arsenopyrite-type iridium dinitride, -2.4% uniaxial strain along [010] | hybrid DFT (HSE06) (remark: without LO-TO splitting) | top optical phonon: 995 cm⁻¹
AgAl [P213] | EAM (force field) (remark: without LO-TO splitting) | top optical phonon: 263 cm⁻¹
MgScPt [Cmcm], -4.5% biaxial strain in the (001) plane | hybrid DFT (HSE06) (remark: without LO-TO splitting) | top optical phonon: 357 cm⁻¹
TaN [P-62m], at 8 GPa | PET-MAD-S 1.6 (machine-learned potential) (remark: without LO-TO splitting) | top optical phonon: 744 cm⁻¹